monoclinic HfO2, space group P21/c, doped with samarium (12.5% of cation sites) and containing 3.12% compensating oxygen vacancies, zero external stress, random alloy modelled by one Hf28Sm4O62 SQS; r2SCAN+rVV10; effective coordination number of Sm 6.6; mean bond length of Sm 2.329 Å; effective coordination number of Hf 6.5; mean bond length of Hf 2.122 Å; effective coordination number of O 3.3; mean bond length of O 2.136 Å
Sm-doped, O-deficient tetragonal Hf0.5Zr0.5O2 (P42/nmc) with Sm on 18.8% of cation sites and compensating vacancies on 4.69% of O sites, zero external stress, random alloy modelled by one Hf13Zr13Sm6O61 SQS; r2SCAN+rVV10 (remark: the tetragonal cell is distorted, and is tetragonal only on average; nearer to cubic than to tetragonal); effective coordination number of Sm 7.4; mean bond length of Sm 2.382 Å; effective coordination number of Hf 6.7; mean bond length of Hf 2.131 Å; effective coordination number of Zr 6.7; mean bond length of Zr 2.158 Å